Computed values

According to HSE, the (110) surface plane of CoCu<sub>3</sub>Al<sub>4</sub> (P4/mmm, #123) (4.1 Å film) has an electronic density of states near the Fermi level (within about 0.2 eV) of 0.228 states/eV per atom and a largest single-site spin moment (m<sub>max</sub>) of 1.655 μ_B.